When the reaction O-W(NtBu)2(NMe2)* + OH → O-W(NtBu)2(OH)* + NMe2 (ligand's substitution by a radical; following O-H* + W(NtBu)2(NMe2)2 → O-W(NtBu)2(NMe2)* + HNMe2; the grafted W is bonded to one O of the surface) on α-cristobalite SiO2(101) with 4.9 single silanols per nm² (1.63 nm² cell) is calculated with transition-state theory on HSE06-D3(BJ)//r2SCAN+rVV10 (remark: not checked against measurements; depends on whether the radical takes a hydrogen bond; the products lie above the transition state; the surface has already gained unpaired spins), the lg(k/s⁻¹), adsorbed state → TS, at 100 °C is 8.5, the lg(k/s⁻¹), adsorbed state → TS, at 200 °C is 9.6, the lg(k/s⁻¹), adsorbed state → TS, at 300 °C is 10.3 and the lg(k/s⁻¹), adsorbed state → TS, at 400 °C is 10.8.

When the reaction N-H* + B(OiPr)3 → N-B(OiPr)2* + iPrOH (first ligand exchange) on β-Si$_3$N$_4$(0001) with NH$_2$ at 6.0 × 10¹⁴ cm⁻² and NH at 6.0 × 10¹⁴ cm⁻² (calculated in a cell of 1.50 square nanometers) is calculated with transition-state theory on HSE06-D3(BJ)//r2SCAN+rVV10 with a ωB97M-V cluster correction (remark: r2SCAN+rVV10 missed its lab check on barriers; a higher saddle may lie on the way), the log10(k$_f$/s⁻¹) at 100 °C starting from the adsorbed pre-reaction complex is -6.3, the log10(k$_f$/s⁻¹) at 200 °C starting from the adsorbed pre-reaction complex is -2.3, the log10(k$_f$/s⁻¹) at 300 °C starting from the adsorbed pre-reaction complex is 0.3 and the log10(k$_f$/s⁻¹) at 400 °C starting from the adsorbed pre-reaction complex is 2.1.

We ran transition-state theory on r2SCAN+rVV10 on the reaction SiH2* → SiH* + H* (decomposition of an adsorbed fragment; the group's H moves to a surface Ge atom that is bonded to its site) bridging neighbouring atoms of two dimers in one row (Ge and Ge) on otherwise clean Ge(001)-2×1, strained by −3.0% in its plane (2.41 nm² cell) (remark: this method missed its lab check on barriers; a state with two lone dangling bonds may have a lower, spin-polarized form) and found that its decadic logarithm of the kinetic constant for passing over the barrier, k in s⁻¹, at 300 °C is 3.4, its decadic logarithm of the kinetic constant for passing over the barrier, k in s⁻¹, at 400 °C is 4.8 and its decadic logarithm of the kinetic constant for passing over the barrier, k in s⁻¹, at 500 °C is 5.9.

We ran transition-state theory on rev-vdW-DF2//r2SCAN+rVV10 on the etch step (*O)(*Si)(*SiF)SiF + HF(g) → (*O)(*Si)SiF2 + *SiHF (HF breaking the Si-Si dimer bond; O inserted in one of its back bonds) on Si(100)-(2×1), with one F on each dimer atom (1.18 nm² cell) (remark: r2SCAN+rVV10 missed its lab check on barriers) and found that its log₁₀[k(25 °C)/s⁻¹] for reaction from the adsorbed complex is -12.1, its log₁₀[k(250 °C)/s⁻¹] for reaction from the adsorbed complex is -1.7 and its log₁₀[k(600 °C)/s⁻¹] for reaction from the adsorbed complex is 3.9.